Calculated properties

With hybrid DFT (HSE06), we obtain for In₂SbTe in P4/mmm a computed band gap Eg of 0.0 eV.

With M06-SX, we obtain for Pb₄S₂SeTe in I-42m a computed band gap Eg of 0.6 eV.

Calculations on KCd₂InSe₄ in I-42m (biaxial ε∥ = +3%, (001) plane) with WC (remark: doubtful: it relaxed to a cell whose proportions differ from the given one's by over 8%) yield a total energy per atom referenced to zero strain of 4.788 meV per atom and an avg. in-plane stress (+ = tension) of 1.093 GPa.

Calculations on TaSi₄C₄Sn in P3m1 with r2SCAN-L yield an electronic density of states near the Fermi level (within about 0.2 eV) of 0.382 states/eV per atom.